- WSeTe, 2D slab, +2% equibiaxial in-plane strain: PBEsol (remark: without LO-TO splitting) maximum zone-center phonon frequency (no LO-TO splitting) 277 1/cm